Calculated properties

* NaLiLa6Co4Zn2B4 [#99]: r²SCAN+rVV10 ΔE_f -0.31 eV per atom
* rubidium niobate [#84]: DFT-r2SCAN ΔE_f -2.64 eV per atom